Computed values

With VASP (HSE06 single points, Freysoldt), we obtain for three-coordinate oxygen vacancy neighboring magnesium in the polar HfO2 polymorph at a relative chemical potential Δμ(O) of −3 eV a first-electron trap depth of 1.66 eV, an optical trap energy of the first electron of 2.83 eV and a BE of 1.75 eV.